r2SCAN+rVV10 predicts that La₅Pt₂O₁₂ [C2/m] has a density of 7.29 g/cm³, an energy above competing phases of 0 meV/atom and a cohesive energy of 6.32 eV/atom.
r2SCAN predicts that Nd6InSi2 [Immm] has a formation energy of -0.57 eV per atom.